First-principles data

rev-vdW-DF2 predicts that the HfSi(210) surface reaction SiICH₃* → SiCH₃* + I* (Si-terminated slab, cell edges b < c < a) has a Si–I distance in the transition state, breaking bond of 3.37 Å, a transition-state imaginary-mode wavenumber with immobile slab atoms, sign dropped of 25 cm⁻¹, a transition-state net Bader charge of the adsorbate of -0.67 e and a ZPE(TS) − ZPE(reactant state) of -0.01 eV.
rev-vdW-DF2 gives the reaction SiI2OH* → SiIOH* + I* on Mo/Si-terminated tetragonal MoSi2(110) a Si–I distance in the transition state, breaking bond of 3.87 Å, a transition-state imaginary-mode wavenumber with immobile slab atoms, sign dropped of 39 cm⁻¹, a transition-state net Bader charge of the adsorbate of -0.54 e and a ZPE(TS) − ZPE(reactant state) of -0.01 eV.